Calculated properties

formula, space group, case, functional, remark, ionization potential [eV]
tetragonal zirconium monosulfide, "I4_1md, no. 109", "(001) slab, terminated by S over Zr, from the bulk band edges", DFT (r2SCAN), -, 4.40
orthorhombic strontium metaplumbate, -, "(001) slab, terminated by 2 O over O, from the bulk band edges", DFT (r2SCAN), -, 6.16
monoclinic strontium metavanadate, "C2/c, no. 15", "(100) slab, terminated by half a layer of O over O, V, half a layer of O and Sr, from the bulk band edges", DFT (r2SCAN), -, 8.80
monoclinic KOH·4H2O, "P2_1/c, no. 14", "(100) slab, terminated by H over OH2, from the bulk band edges", hybrid DFT (HSE06), -, 6.56
Ruddlesden–Popper NaPrTiO4, -, "(101) slab, terminated by O over Pr, from the bulk band edges", DFT (r2SCAN), 4f levels left out, 5.22
triclinic C24H22Na2O12P4, "P-1, no. 2", "(001) slab, terminated by Na over O, from the bulk band edges", hybrid DFT (HSE06), -, 5.49
tetragonal gallium orthovanadate, "I-4, no. 82", "(112) slab, terminated by O over 2 O, from the bulk band edges", hybrid DFT (HSE06), -, 9.77
monoclinic WO(SO4)2, "P2_1/c, no. 14", "(100) slab, terminated by O over O, from the bulk band edges", r²SCAN+rVV10, -, 9.43
K2NaNiF6, I4/mmm, "(110) surface, ending in NaNiF4 over F, from the bulk band edges", r²SCAN+U, -, 6.74
orthorhombic Ca2PtO4, "Pbam, no. 55", "(100) slab, terminated by O over O and Ca, from the bulk band edges", hybrid DFT (HSE06), -, 5.81
hexagonal Rb3W2Cl9, "P6_3/mmc, no. 194", "(10-10) slab, terminated by half a layer of RbCl over 2 Cl, from the bulk band edges", hybrid DFT (HSE06), -, 5.22
tetragonal zinc silicon nitride, "I-42d, no. 122", "(110) slab, terminated by N over ZnSi, from the bulk band edges", hybrid DFT (HSE06), -, 7.11
orthorhombic Sc2ZrMoO8, "Cmmm, no. 65", "(112) slab, terminated by O over 3 O, from the bulk band edges", DFT (r2SCAN), -, 7.22
BaSr3S4, P4/mmm, "(001) surface, ending in BaS over SrS, from the bulk band edges", r²SCAN+rVV10, -, 4.21
AgCuHgGeS4, I-4, "(103) surface, ending in Ag over S, from the bulk band edges", hybrid DFT (HSE06), -, 6.05
Mn2Fe(CN)6, P-31m, "(11-20) surface, ending in N (out of C2N) over half a plane of C, 2 N, 2 C (out of C2N) and Mn2Fe, from the bulk band edges", DFT (r2SCAN), -, 8.21